First-principles data

Formula; Symmetry; Theory; Remark; Result
Cu2AgKBr4; #23; PBEsol; -; bulk modulus 13 GPa
HgCdSeTe; #156; r2SCAN; -; formation energy from the elements -0.42 eV/atom
V3B2; #127; r²SCAN+D3(BJ)+SOC; -; electronic DOS in a window of about ±0.2 eV centered on the Fermi energy 0.326 states/eV per atom
SnCoF6; #148; SCAN+rVV10; -; magnetic moment per atom 0.38 μB per atom
LaY2Cu; P4mm; SevenNet-l3i5 (machine-learned potential); -; "second-order elastic constant C44 13.02 GPa; Poisson's ratio (Hill) 0.351; longitudinal acoustic velocity (polycrystalline average) 3.368 km s⁻¹; polycrystalline transverse sound velocity 1.615 km s⁻¹; Debye temperature from elastic constants 176.4 K"
Sn2InZr; #123; PBEsol; -; minimum optical phonon frequency ω_min at the Γ point (imaginary modes negative) 48.51 cm⁻¹
GaMg2LiS4; #121; AM05; -; electron effective mass m* 0.31 m₀
SnSrF6; #166; LDA+U; without LO-TO splitting; highest phonon wavenumber at q = 0 (without LO–TO splitting) 596 cm⁻¹
BaZn4La; F-43m; PET-OMat-S (machine-learned potential); -; bulk modulus 39 GPa
Au2BaSiTe3Se; #1; r2SCAN; -; "calculated density 6.557 g cm⁻³; ⟨d_NN⟩ 2.599 Å; cell length a 6.989 Å; unit-cell edge length b 6.994 Å; c 6.997 Å; mean Te-site bond distance (CN = 2) 2.574 Å"
BeZnCd2S2Se2; Pm; PBEsol; -; electron effective mass m* 0.15 m₀
Pb3S2Se; #71; PET-OMAD-S (machine-learned potential); -; minimum optical phonon frequency ω_min at the Γ point (imaginary modes negative) 32.45 cm⁻¹